Formula	Symmetry	Theory	Stabilisation energy of the lowest-energy order found (collinear or non-collinear) with respect to the candidate's own magnetic order [meV per magnetic atom]	Stabilisation energy of non-collinear magnetic order at fixed crystal structure [meV per magnetic atom]	Relative spin angle θ for the closest neighbors that are not collinear [°]	Energy lowering from the most stable collinear to a non-collinear spin structure [meV per magnetic atom]	E(lowest coplanar or collinear) − E(noncoplanar) [meV per magnetic atom]	Energy of the FM state above the lowest magnetic order (collinear or noncollinear) [meV per magnetic atom]
KMnRhS3	R-3m, no. 166	DFT-r2SCAN	19.4	20.3	120	18.4	0.0	180